Computed values

Mn on Co's site in CoSi2 (Fm-3m) (rich limits set by the pure elements or spontaneous vacancies, ignoring other compounds) was studied in r2SCAN meta-GGA (remark: not checked against measurements), where its solution energy of Mn under Co-rich conditions, relative to bulk Mn equals 1.37 eV and its solution energy of Mn under Si-rich conditions, relative to bulk Mn equals 0.14 eV. Fluorine in an interstitial position in ruthenium metal (P6₃/mmc) (minimum-energy position, CN = 4 (F–Ru), via dissociation of HF into dissolved F and free H₂) was studied in r2SCAN+rVV10 on rescaled r2SCAN geometries (remark: not checked against measurements), where its solution energy without ZPE correction equals 5.96 eV and its dissolution energy with r2SCAN zero-point correction equals 5.94 eV. an extra Sb atom in hydrogenated amorphous silicon carbonitride (SiCN:H) with 39% H (charge +1, Fermi level at mid-gap, mean over cells' lowest sites) was studied in HSE06 on r2SCAN geometries (remark: not checked against measurements; the glass is a bond-switching model; the glass settled further in some cells), where its insertion energy relative to an isolated Sb atom equals -0.22 eV. Gold in an interstitial position in titanium monocarbide (Fm-3m) was studied in PBEsol on r2SCAN geometries (remark: not checked against measurements; it pushes an atom of C off its site), where its solution energy of Au relative to bulk Au equals 7.41 eV. In_i in a-Si:H ([H] = 10 at.%) (q = +1, midgap Fermi level, mean over the most stable site in each supercell) was studied in r2SCAN meta-GGA (remark: not checked against measurements; a learned potential made the glass), where its solution energy referenced to bulk In equals -0.19 eV and its insertion energy relative to an isolated In atom equals -2.59 eV. Within r2SCAN+rVV10 on r2SCAN geometries, an additional molybdenum atom in the amorphous HfSiO₄ matrix (net charge 0, mean of per-cell minimum-energy sites) (remark: not checked against measurements; a learned potential made the glass; charge or spin leaves the guest in some cells) is found to have a solution energy referenced to bulk Mo of 3.56 eV and an insertion energy relative to an isolated Mo atom of -2.43 eV. Within optB86b-vdW on r2SCAN geometries, cobalt substituting for tantalum in TaTiN₂ (I4₁/amd) (alloy with ordered site occupancies) (remark: not checked against measurements) is found to have a defect formation energy of dissolved Co, chemical potentials fixed by bulk Co and bulk Ta of 2.50 eV. an extra Bi atom in organosilicate glass (SiCOH) with CH2 as a quarter of its bridges (charge 0, mean over cells' lowest sites) was studied in r2SCAN+rVV10 on r2SCAN geometries (remark: not checked against measurements; the glass is a bond-switching model), where its solution energy referenced to bulk Bi equals 2.07 eV and its insertion energy relative to an isolated Bi atom equals -0.47 eV. Within r2SCAN+rVV10, one He atom in OSG network (SiCOH) of composition Si₃₀C₁₀O₅₅H₃₀ with a third as many CH3 groups as silicon atoms (lowest-energy interstitial site of one cell, centre 2.74 Å from the nearest pristine host atom, shortest contact with the host He···H 2.76 Å) (remark: not checked against measurements; the glass is a bond-switching model) is found to have a gas insertion energy E_ins (w.r.t. the free gas, negative for binding) of -0.03 eV and a zero-point energy (ZPE) contribution to the energy of solution of 0.01 eV. One H2O molecule in amorphous phase of Sc₂O₃ (lowest-energy interstitial site of one cell, centre 2.3 Å from the nearest pristine host atom, shortest contact with the host H···O 1.46 Å) was studied in r2SCAN on r2SCAN+rVV10 geometries (remark: not checked against measurements; a learned potential made the glass; for the intact gas, which may also react with the glass), where its gas insertion energy E_ins (w.r.t. the free gas, negative for binding) equals -0.48 eV. Within r2SCAN on r2SCAN+rVV10 geometries, one H2 molecule in amorphous phase of GeS₂ (lowest-energy interstitial site of one cell, centre 3.36 Å from the nearest pristine host atom, shortest contact with the host H···S 3.13 Å) (remark: not checked against measurements; a learned potential made the glass) is found to have a gas insertion energy E_ins (w.r.t. the free gas, negative for binding) of -0.02 eV. Zinc substituting for hafnium in hafnium mononitride (Fm-3m) was studied in r2SCAN meta-GGA (remark: not checked against measurements), where its defect formation energy of dissolved Zn, chemical potentials fixed by bulk Zn and bulk Hf equals 3.16 eV. The V_Ni–O complex in Al₃Ni₂ (P-3m1) (O coordinated by 4 Al, vacancy formation energy included, O from H₂O releasing H₂, removed Ni referenced to elemental Ni) was studied in PBEsol on rescaled r2SCAN geometries (remark: not checked against measurements), where its solution energy without ZPE correction equals 1.20 eV and its dissolution energy with r2SCAN zero-point correction equals 0.97 eV. One NO molecule in hydrogenated amorphous silicon nitride (SiN:H) with 20% H (modelled as Si44N62H26) (at one cell's lowest site, centred 2.2 Å from the nearest atom of the undisturbed glass, closest contact N to H 2.25 Å) was studied in r2SCAN+rVV10 (remark: not checked against measurements; the glass is a bond-switching model; the search can miss sites where the gas takes an electron or reacts), where its gas insertion energy E_ins (w.r.t. the free gas, negative for binding) equals -0.17 eV and its zero-point energy (ZPE) contribution to the energy of solution equals 0.03 eV. Within r2SCAN on r2SCAN+rVV10 geometries, one N2 molecule in a-SiBCN containing 8 at.% H (Si₂₈B₂₄N₅₄C₈H₁₀ cell) (lowest-energy interstitial site of one cell, centre 3.09 Å from the nearest pristine host atom, shortest contact with the host N···H 2.66 Å) (remark: not checked against measurements; the glass is a bond-switching model; bonds of the glass change; for the intact gas, which may also react with the glass; counted from a lower form of the glass) is found to have a gas insertion energy E_ins (w.r.t. the free gas, negative for binding) of -0.02 eV. N trapped at a vacancy of Ru in RuAl (Pm-3m) (N next to 2 Al and 3 Ru, including the vacancy's formation, N taken from N2 gas, removed Ru referred to the pure element) was studied in PBEsol on rescaled r2SCAN geometries (remark: not checked against measurements), where its solution energy without ZPE correction equals 1.85 eV and its dissolution energy with r2SCAN zero-point correction equals 1.89 eV.